{"formula": "cubic ZnS", "sg": "F-43m, No. 216", "case": "in tension along [100], other stresses relaxed", "xc": "r²SCAN", "deformation energy ΔE at 30% strain in tension [meV/atom]": 384.0}
{"formula": "monoclinic ZrO2", "sg": "P21/c", "case": "Ge on Zr's site next to N on O's site, charge +4, at a 3-fold site of O, C1 symmetry, local vibrational mode: the highest of 2, mainly a stretch of O-N", "xc": "RPBE at r²SCAN's lattice", "remark": "its lab check passed, but had no case like this", "harmonic frequency [1/cm]": 1218}
{"formula": "missing O atom with S added, near the boundary of amorphous HfO2 on amorphous SiO2", "case": "1.2 Å into the amorphous HfO2 from interface 1", "xc": "HSE", "remark": "one site in one model; includes a wider rearrangement of the stack; not checked against measurements", "binding energy of S relative to a free S atom (positive if bound), charge state 0 before and after binding [eV]": 5.92, "detachment energy of sulfur as a free atom when the Fermi level lies at the conduction band edge of amorphous HfO2 [eV]": 5.92}
{"formula": "trisilylamine adsorbed on a free monolayer of WS2", "case": "coverage 0.72 per nm², intact", "xc": "RPBE-D3//r²SCAN+rVV10", "remark": "not checked against measurements", "adsorption energy (negative if bound) [eV]": -0.60}
{"formula": "gallium vacancy near the heterointerface of pseudomorphic Al0.25Ga0.75N grown on GaN(0001)", "case": "3.5 Å into the Al0.25Ga0.75N from interface 2, the N face, (000-1), of GaN against Al0.25Ga0.75N, at a site bonded to 4 N, Fermi level at the VBM of GaN, against α-Ga", "xc": "HISS", "remark": "one site in one model; a broken-symmetry spin state; a hybrid's energy for a metal is a doubtful reference; not checked against measurements", "E_f (q = +1) [eV]": 6.78}
{"formula": "cubic ordered Mg0.125Zn0.875Se", "sg": "F-43m, No. 216", "case": "Si interstitial defect, an ordered alloy", "xc": "r²SCAN with HSE06 band edges", "remark": "a lower state may be missing; the guest may have taken a host atom's site; a further charge may be stable", "maximum stable charge state, q_max [e]": 4}
{"formula": "the aqueous cleavage of the Cd-Se bond of Cd(OH)(H2O)2-SeH (a cluster model of CdSe) by HF", "case": "3 further explicit waters, etchant at 1 mol/L, a path on which the metal first binds the new group", "xc": "PBE0-D3(BJ)/SMD//B3LYP-D4", "remark": "this method missed its lab check; the change with temperature is unreliable; the metal has fewer neighbors than in many solids, so may react far more easily than its film; the metal may hold too few waters; ωB97M-V's barriers on metals are below measured ones", "log10 k (Eyring, per bond, k in s⁻¹, 80 °C, 1 M etchant)": 1.7}
{"formula": "2H-MoSe2", "sg": "P63/mmc", "case": "Pb on Mo's site", "xc": "r²SCAN+rVV10 with HSE06 band edges", "remark": "such peaks were too low in GaN", "emission maximum assuming radiative electron capture by a center of charge 0 [eV]": 0.81}
{"formula": "CHC on θ-CuAl2(101), Al/Cu termination", "xc": "rev-vdW-DF2", "q_ads (Bader) [e]": -2.50, "ΔΦ upon adsorption (1 adsorbate per 1.41 nm²) [eV]": -0.14, "highest unscaled harmonic adsorbate frequency ω_max [1/cm]": 2964}
{"formula": "tetragonal TiAlN2", "sg": "I41/amd, No. 141", "case": "Fe interstitial defect, an ordered alloy", "xc": "optB86b-vdW on r²SCAN geometries", "remark": "not checked against measurements", "solution energy of Fe relative to bulk Fe [eV]": 6.54}
{"formula": "Al_4 on clean Si(100)-p(2×2) with buckled dimers", "case": "lowest form found, unreacted with the surface", "xc": "rev-vdW-DF2", "remark": "the same calculation in r2SCAN+rVV10 missed its lab check", "binding energy per atom relative to isolated adatoms (positive = bound) [eV]": 0.47, "energy to remove one atom from the cluster as an isolated adatom [eV]": 0.43, "formation energy per atom with respect to bulk metal [eV]": -0.12, "energy cost of dividing into two surface-bound clusters with 2 and 2 atoms [eV]": 0.02}
{"formula": "Al(CH3)2Cl on the Al/Co-terminated (110) surface of CoAl at an initial Cl coverage of 6.6 atoms nm⁻²", "case": "0.91 nm² cell", "xc": "rev-vdW-DF2", "remark": "this method missed its lab check on clean surfaces; an adsorbed state may be short-lived", "adsorption energy E_ads (negative = bound) [eV]": -0.31}